Compound, Method, Result
Ag(100)|NiO|NiO|NiO at −0.4% strain, our DFT code (r2SCAN), work function (WF) 3.80 eV; E_ordering 134 meV; film stress 3.86 N/m; work per unit area to separate the interface into two free surfaces 0.986 J/m^2
MnO/NiO/Ag(100), VASP (PBE+U), work function (WF) 2.84 eV; E_ordering 39.2 meV; work per unit area to separate the interface into two free surfaces 0.474 J/m^2